[r²SCAN+rVV10] tetragonal La₁₀Al₅Br₄ (No. 140): real part of the dielectric constant at a wavelength of 633 nm = -0.27, dielectric loss factor ε″ at 633 nm wavelength = 17